Formula & System & Theory & Remark & Vibrational frequency of S in the fixed host (lowest of three modes) [cm⁻¹] & Vibrational frequency of S in the fixed host (middle of three modes) [cm⁻¹] & Vibrational frequency of S in the fixed host (highest of three modes) [cm⁻¹] \\
\hline
one additional S atom incorporated in an amorphous Ti$_{35}$Si$_{22}$N$_{43}$ matrix & single-cell value, site of lowest energy, neighbors Ti (2.42 Å), Ti (2.45 Å), Ti (2.49 Å), Ti (2.59 Å) & r2SCAN & a most stable site has a host atom moved to another place, and a lower one may have been missed; a learned potential made the glass & 219 & 298 & 336 \\